Calculated properties

tetragonal W3Mo4 (I4/mmm) | r2SCAN | magnetization M 0.00 Bohr magnetons per atom
GdPt2In7 (I4/mmm) | r2SCAN | magnetization M 0.00 Bohr magnetons per atom
chalcopyrite AgInS2 (I-42d) | HSEsol | magnetization M 0.00 Bohr magnetons per atom
cubic Ba2ScUO6 (Fm-3m) | r2SCAN (remark: the magnetic order is undecided) | magnetization M 0.00 Bohr magnetons per atom
Nd3Te4 (I4/mmm) | r2SCAN (remark: 4f moments left out) | magnetization M 0.00 Bohr magnetons per atom
hexagonal ScPdSn (P-62c) | r2SCAN | magnetization M 0.00 Bohr magnetons per atom
HfMoN (P4/nmm) | r2SCAN | magnetization M 0.00 Bohr magnetons per atom
rhombohedral HgGa4Sb4Te (R3m) | r2SCAN+rVV10 | magnetization M 0.00 Bohr magnetons per atom
cubic Ca4S3 (Pm-3m) | rev-vdW-DF2 | magnetization M 0.00 Bohr magnetons per atom
GaSi2Sb (I-42d) | r2SCAN+rVV10 | magnetization M 0.00 Bohr magnetons per atom
HgCd2S3 (Cc) | r2SCAN+rVV10 | magnetization M 0.00 Bohr magnetons per atom
monoclinic Pb2HgO2Cl2 (C2/m) | HSEsol | magnetization M 0.00 Bohr magnetons per atom
CuPdSbS3 (P212121) | r2SCAN | magnetization M 0.00 Bohr magnetons per atom
orthorhombic Ba2Ag2Sn (Immm) | r2SCAN | magnetization M 0.00 Bohr magnetons per atom
tetragonal GaSiO3 (P43212) | r2SCAN | magnetization M 0.00 Bohr magnetons per atom
cubic NaTl2MoF6 (Fm-3m) | r2SCAN+U (remark: the magnetic order is undecided) | magnetization M 0.30 Bohr magnetons per atom
Hf3Mn2Ga6 (Pmmn) | r2SCAN | magnetization M 0.00 Bohr magnetons per atom
rhombohedral CaIn10O16 (R3m) | r2SCAN | magnetization M 0.00 Bohr magnetons per atom
orthorhombic NaGe2N3 (Cmc21) | r2SCAN | magnetization M 0.00 Bohr magnetons per atom
monoclinic CaCu3Mn2Ru2O12 (C2/m) | r2SCAN (remark: the magnetic order is undecided) | magnetization M 0.15 Bohr magnetons per atom
orthorhombic Ba3Ag3In (Cmcm) | r2SCAN | magnetization M 0.00 Bohr magnetons per atom
tetragonal Li2HfP2 (P-4m2) | r2SCAN+rVV10 | magnetization M 0.00 Bohr magnetons per atom
hexagonal Mg14SnBi (P-6m2) | r2SCAN | magnetization M 0.00 Bohr magnetons per atom
tetragonal Hf3Ga2 (P4/mbm) | PBEsol | magnetization M 0.00 Bohr magnetons per atom